nickel oxide Ni₇O₈ (Cmmm, #65) / r2SCAN+U / theoretical density: 6.25 g/cm^3 / N(E_F): 0.19 per eV per atom
Heusler AlCu₂Hf / DFT (r2SCAN) / theoretical density: 9.45 g/cm^3 / crystal binding energy relative to isolated atoms: 4.79 eV atom⁻¹ / N(E_F): 0.28 per eV per atom
thallium gold iodide TlAu₄I₅ (Cmm2, #35) / r2SCAN+rVV10 / theoretical density: 8.16 g/cm^3 / ΔE vs. competing phases: 33 meV per atom / crystal binding energy relative to isolated atoms: 2.63 eV atom⁻¹
Cs₄O₇P₂ (Cm, #8) / DFT (r2SCAN) / theoretical density: 3.87 g/cm^3 / ΔE vs. competing phases: 37 meV per atom / crystal binding energy relative to isolated atoms: 4.64 eV atom⁻¹
MoCr2C2 (Cmcm) / DFT (r2SCAN) / theoretical density: 7.21 g/cm^3 / ΔE vs. competing phases: 136 meV per atom / crystal binding energy relative to isolated atoms: 5.50 eV atom⁻¹ / N(E_F): 0.62 per eV per atom
thallium mercury oxide Tl₂HgO₂ (C222₁, #20) / r2SCAN+rVV10 / theoretical density: 9.93 g/cm^3 / crystal binding energy relative to isolated atoms: 2.85 eV atom⁻¹
Heusler GaNi₂Sc / DFT (r2SCAN) / theoretical density: 7.18 g/cm^3 / ΔE vs. competing phases: 17 meV per atom / crystal binding energy relative to isolated atoms: 4.60 eV atom⁻¹ / N(E_F): 0.57 per eV per atom
La2CI2 (P-3m1) / DFT-PBE / theoretical density: 5.21 g/cm^3 / crystal binding energy relative to isolated atoms: 4.69 eV atom⁻¹
ClO₄Rb (I4₁/amd, #141) / DFT (r2SCAN) / theoretical density: 3.13 g/cm^3 / ΔE vs. competing phases: 27 meV per atom / crystal binding energy relative to isolated atoms: 2.97 eV atom⁻¹; vs measured: ClO4Rb (Pnma): density = 3.04 g/cm³ (298 K)
pyrite-type MnSe2 (Pa-3) / r2SCAN+rVV10 / theoretical density: 5.48 g/cm^3 / ΔE vs. competing phases: 50 meV per atom / crystal binding energy relative to isolated atoms: 3.59 eV atom⁻¹
TlSe-type TlInS2 (I4/mcm) / DFT (r2SCAN) / theoretical density: 6.09 g/cm^3 / ΔE vs. competing phases: 18 meV per atom / crystal binding energy relative to isolated atoms: 3.28 eV atom⁻¹
thallium indium bromide Tl₃InBr₆ (P2₁/c, #14) / r2SCAN+rVV10 / theoretical density: 6.03 g/cm^3 / ΔE vs. competing phases: 22 meV per atom / crystal binding energy relative to isolated atoms: 2.83 eV atom⁻¹
RbNaSiO3 (C2/m) / DFT (r2SCAN) / theoretical density: 3.06 g/cm^3 / ΔE vs. competing phases: 72 meV per atom / crystal binding energy relative to isolated atoms: 4.96 eV atom⁻¹
OsBe4Si (F-43m) / DFT (r2SCAN) / theoretical density: 7.82 g/cm^3 / ΔE vs. competing phases: -56 meV per atom / crystal binding energy relative to isolated atoms: 5.02 eV atom⁻¹ / N(E_F): 0.00 per eV per atom
MnP2 (C2/m) / DFT (r2SCAN) / theoretical density: 5.16 g/cm^3 / crystal binding energy relative to isolated atoms: 3.62 eV atom⁻¹ / N(E_F): 0.15 per eV per atom
AsBaCsP₆ (P1, #1) / r2SCAN+rVV10 / theoretical density: 3.18 g/cm^3 / ΔE vs. competing phases: 31 meV per atom / crystal binding energy relative to isolated atoms: 3.60 eV atom⁻¹
AlSbSrTe₄ (Imma, #74) / DFT (r2SCAN) / theoretical density: 4.98 g/cm^3 / crystal binding energy relative to isolated atoms: 3.11 eV atom⁻¹
barium zinc antimonide BaZnSb₂ (P4/nmm, #129) / DFT (r2SCAN) / theoretical density: 6.10 g/cm^3 / ΔE vs. competing phases: 9 meV per atom / crystal binding energy relative to isolated atoms: 2.90 eV atom⁻¹ / N(E_F): 0.10 per eV per atom; vs measured: BaZnSb2 (SrZnBi2 type, I4/mmm): density = 6.12 g/cm³ (single crystal, X-ray density, X-ray diffraction)
intermetallic Rh₃Pb₂Bi (P6̄2m, #189) / DFT (r2SCAN) / theoretical density: 12.20 g/cm^3 / ΔE vs. competing phases: 58 meV per atom / crystal binding energy relative to isolated atoms: 4.15 eV atom⁻¹ / N(E_F): 0.58 per eV per atom
lithium magnesium cobalt oxide Li₄MgCo₃O₈ (R3̄m, #166) / r2SCAN+U / theoretical density: 4.54 g/cm^3 / ΔE vs. competing phases: 21 meV per atom
LiLa2Zn2 (P4/mbm) / DFT (r2SCAN) / theoretical density: 5.33 g/cm^3 / crystal binding energy relative to isolated atoms: 2.67 eV atom⁻¹ / N(E_F): 0.878 per eV per atom
indium hafnium iodide In₂HfI₆ (P3̄1m, #162) / DFT (LDA) / theoretical density: 5.63 g/cm^3
Cu2ZnSiS4 (Pmn21) / DFT-PBE / theoretical density: 3.94 g/cm^3 / crystal binding energy relative to isolated atoms: 3.68 eV atom⁻¹; vs measured: density = 3.964 g/cm³ (orthorhombic, calculated from X-ray cell)
intermetallic La₂Co₁₇ (R3̄m, #166) / DFT-PBE / theoretical density: 8.48 g/cm^3 / ΔE vs. competing phases: 8 meV per atom / crystal binding energy relative to isolated atoms: 4.97 eV atom⁻¹ / N(E_F): 1.19 per eV per atom
rubidium chromium chloride RbCrCl₃ (C2/c, #15) / DFT-PBE / theoretical density: 2.85 g/cm^3 / ΔE vs. competing phases: 57 meV per atom / crystal binding energy relative to isolated atoms: 3.26 eV atom⁻¹
cerium rhodium silicide CeRhSi (Pnma, #62) / DFT (r2SCAN) / theoretical density: 8.13 g/cm^3 / ΔE vs. competing phases: 1 meV per atom / crystal binding energy relative to isolated atoms: 5.70 eV atom⁻¹
neptunium ruthenium germanide NpRu₂Ge₂ (I4/mmm, #139) / DFT (r2SCAN) / theoretical density: 10.84 g/cm^3 / ΔE vs. competing phases: -62 meV per atom / crystal binding energy relative to isolated atoms: 5.55 eV atom⁻¹ / N(E_F): 0.44 per eV per atom
intermetallic LaIr₂Ga₃ (P6/mmm, #191) / DFT (r2SCAN) / theoretical density: 11.22 g/cm^3 / crystal binding energy relative to isolated atoms: 5.08 eV atom⁻¹ / N(E_F): 0.62 per eV per atom
BBe₄P (I4₁/amd, #141) / r2SCAN+rVV10 / theoretical density: 2.25 g/cm^3 / ΔE vs. competing phases: 36 meV per atom / crystal binding energy relative to isolated atoms: 4.37 eV atom⁻¹ / N(E_F): 0.01 per eV per atom
rubidium potassium iron fluoride Rb₂KFeF₆ (Fm3̄m, #225) / DFT (r2SCAN) / theoretical density: 3.62 g/cm^3 / ΔE vs. competing phases: -16 meV per atom / crystal binding energy relative to isolated atoms: 4.16 eV atom⁻¹
lithium copper arsenide Li₂CuAs (P6₃/mmc, #194) / DFT (r2SCAN) / theoretical density: 4.08 g/cm^3 / crystal binding energy relative to isolated atoms: 2.96 eV atom⁻¹ / N(E_F): 0.14 per eV per atom
lithium iron technetium iodide LiFeTcI₆ (C2, #5) / DFT (r2SCAN) / theoretical density: 4.98 g/cm^3 / ΔE vs. competing phases: 42 meV per atom / crystal binding energy relative to isolated atoms: 2.72 eV atom⁻¹